First-principles data

## R-3m NiCl2(0001) on Fm-3m CaF2(111)
r2SCAN+rVV10 results
work of interfacial separation: 0.207 J/m2
shortest interatomic distance across the interface: 3.13 angstrom
interface dipole barrier: -0.118 eV

## SrF2(111) (Fm-3m)/CaZn2P2(0001) (P-3m1)
r2SCAN+rVV10 results
work of interfacial separation: 0.841 J/m2
shortest interatomic distance across the interface: 2.15 angstrom
interface dipole barrier: -1.30 eV

## BaO(100) (Fm-3m)/Sb2Se3(100) (Pnma)
r2SCAN+rVV10 results
work of interfacial separation: 0.313 J/m2
shortest interatomic distance across the interface: 3.32 angstrom
interface dipole barrier: -0.807 eV

## R-3m Bi3Se4(0001) on P4/nmm BiOF(001)
r2SCAN+rVV10 results
remark: this method failed a lab check: work of separation
work of interfacial separation: 0.317 J/m2